Calculated properties

The (10-11) surface of CsLaSe2 in R-3m, no. 166 was studied in r2SCAN, where its surface energy equals 0.4 J/m2.

The (111) surface of Cu2BeGeSe4 in I-42m, no. 121 was studied in r2SCAN, where its surface energy equals 0.4 J/m2.